Computed values

We ran revTPSS on cubic NiIr (Pm-3m) (remark: doubtful: it includes the strain energy of another functional's geometry) and found that its formation energy is 0.14 eV per atom.
We ran LDA on hexagonal Ga₂PdPtTi₂ (P-6m2) (remark: doubtful: it includes the strain energy of another functional's geometry) and found that its formation energy is -0.78 eV per atom.